Formula & Space group & Case & Theory & Remark & Surface energy [J/m²] \\
\hline
TaNb₂W₂Mo & No. 38 & (010) facet, 6.8 Å thick & SevenNet-0 (machine-learned potential) & - & 2.98 \\
CsRbY2Se4 & P-6m2 & (11-20) surface, 10.4 Å film & revTPSS & doubtful: it includes the strain energy of another functional's geometry & 0.51 \\
BaTiH₄ & No. 166 & (112̄0) facet, 8.6 Å thick & r²SCAN & - & -0.14 \\
Ag₃In & No. 194 & (101̄0) facet, 10.2 Å thick & WC & doubtful: it includes the strain energy of another functional's geometry & 0.84 \\